Simulation summary

formula & system & method & remark & molecular E$_{ads}$, negative for exothermic adsorption [eV] \\
\hline
amorphous Ta$_2$O$_5$ with 4.7 OH/nm² & HfCl4 adsorbed on a full inhibitor layer of trimethoxy(propyl)silane (bound by Si(nPr)(OMe)3 + H* → SiC5H13O2* + CH4O; 1.6 per nm²), less one molecule per cell,, 1.27 nm² supercell & optB88-vdW//r²SCAN+rVV10 & not checked against measurements; one patch of a glass that a learned potential made; the slab has a lower form & -1.75 \\
clean Cu(111) & tricarbonyl(trimethylenemethane)ruthenium adsorbed on a full inhibitor layer of butylamine (bound by BuNH2 → C4H10N* + ½ H2; 6.1 per nm²), less one molecule per cell,, 1.48 nm² supercell & r²SCAN+rVV10 & not checked against measurements & -0.53 \\
amorphous TiO2 with 4.1 OH per nm² & bis(cyclopentadienyl)dihydridomolybdenum adsorbed, 1.46 nm² cell & HSE06-D3(BJ)//r²SCAN+rVV10 & not checked against measurements; one patch of a glass that a learned potential made & -1.59 \\
clean Mo(110) & Mo(CO)6 adsorbed on a full inhibitor layer of 1-octanethiol (bound by OctSH → C8H17S* + ½ H2; 5.9 per nm²), 1.54 nm² supercell & rev-vdW-DF2//r²SCAN+rVV10 & not checked against measurements & -0.31 \\
amorphous Al$_2$O$_3$ with 7.2 OH/nm² & H2 adsorbed on a full inhibitor layer of trichloro(propyl)silane (bound by Si(nPr)Cl3 + H* → SiC3H7Cl2* + HCl; 2.7 per nm²), 1.11 nm² supercell & ωB97M-V//r²SCAN+rVV10 & r2SCAN+rVV10 missed its lab check on layers' densities and losses; one patch of a glass that a learned potential made; the slab has a lower form & -0.14 \\
clean Ru(0001) & tricarbonyl(1,3-cyclohexadiene)ruthenium adsorbed on a full inhibitor layer of bis(dimethylamino)dimethylsilane (bound by SiMe2(NMe2)2 → SiC6H17N2* + ½ H2; 1.9 per nm²), less one molecule per cell,, 1.57 nm² supercell & r²SCAN+rVV10 & not checked against measurements & -3.84 \\
amorphous Si3N4 with 4.3 NH2 and 4.3 NH per nm² & MoCl5 adsorbed on a full inhibitor layer of HCOOH (bound by HCOOH + NH2* → CHO2* + NH3; 4.3 per nm²), 1.16 nm² cell & HSE06-D3(BJ)//r²SCAN+rVV10 & not checked against measurements; one patch of a glass that a learned potential made; the slab has a lower form & -1.16 \\
amorphous SiO$_2$ with 4.1 OH/nm² & tricarbonyl(trimethylenemethane)ruthenium adsorbed on a full inhibitor layer of butanoic acid (bound by nPrCOOH + OH* → C4H7O2* + H2O; 3.4 per nm²), 1.45 nm² supercell & r²SCAN+rVV10 & not checked against measurements; one patch of a glass that a learned potential made; the slab has a lower form & -0.70 \\
pristine (100) surface of TiN & MoO2Br2 adsorbed on a full inhibitor layer of aniline (bound by aniline → C6H6N* + ½ H2; 4.5 per nm²), less one molecule per cell,, 1.78 nm² supercell & r²SCAN+rVV10 & not checked against measurements & -3.92 \\
amorphous HfO$_2$ with 6.7 OH/nm² & tricarbonyl(trimethylenemethane)ruthenium adsorbed on a full inhibitor layer of acetic acid (bound by AcOH + OH* → C2H3O2* + H2O; 6.7 per nm²), less one molecule per cell,, 1.19 nm² supercell & optB88-vdW//r²SCAN+rVV10 & not checked against measurements; one patch of a glass that a learned potential made & -0.69 \\
NH$_2$/NH$_3$-terminated AlN(0001), with NH$_2$ on 3/4 and NH$_3$ on 1/4 of the topmost Al atoms & bis(cyclopentadienyl)dimethylhafnium adsorbed, 1.00 nm² supercell & r²SCAN+rVV10 & not checked against measurements; the polar slab has an unscreened field & -0.68 \\
clean W(110) & bis(tert-butylimido)bis(dimethylamido)molybdenum adsorbed on a full inhibitor layer of acetic acid (bound by AcOH → C2H3O2* + ½ H2; 7.4 per nm²), 1.48 nm² supercell & rev-vdW-DF2//r²SCAN+rVV10 & not checked against measurements & -0.57 \\
amorphous WO$_3$ with an OH density of 4.1 nm⁻², as a model of native W oxide & 3-hexyne adsorbed, 1.46 nm² supercell & r²SCAN+rVV10 & not checked against measurements; one patch of a glass that a learned potential made & -0.91 \\
clean Pt(111) & tetrakis(tert-butoxo)hafnium adsorbed, 1.67 nm² supercell & optB88-vdW//r²SCAN+rVV10 & not checked against measurements; its electronic state is in doubt & -2.30 \\
hydroxylated ($\bar{1}$11) surface of monoclinic ZrO$_2$, with 4.5 bridging OH groups per nm² & MoO2Cl2 adsorbed on a full inhibitor layer of butanal (bound by butanal + H* → C4H9O*; 3.0 per nm²), 1.33 nm² supercell & r²SCAN+rVV10 & not checked against measurements; it binds more strongly between the inhibitors & -1.43 \\
bare Co(0001) & MoOCl4 adsorbed, 0.84 nm² cell & rev-vdW-DF2//r²SCAN+rVV10 & this method missed its lab check on desorption; the adsorbed molecule has a nearly broken bond & -3.45 \\
disordered RuO2 layer on Ru(0001), with 3.8 OH per nm² (a model of ruthenium's native oxide) & MoCl5 adsorbed on a full inhibitor layer of acetic acid (bound by AcOH + OH* → C2H3O2* + H2O; 3.8 per nm²), less one molecule per cell,, 1.57 nm² cell & r²SCAN+rVV10 & not checked against measurements; one patch of a glass that a learned potential made; the reference layer relaxed to a lower form & -1.98 \\
adsorbate-free (010) face of NiSi (Miller indices referred to the Pnma cell with b shortest) & tricarbonyl(trimethylenemethane)ruthenium adsorbed on a full inhibitor layer of aniline (bound by aniline → C6H6N* + H*; 2.7 per nm²), less one molecule per cell,, 1.13 nm² supercell & rev-vdW-DF2//r²SCAN+rVV10 & not checked against measurements; the slab has a lower form & -0.78 \\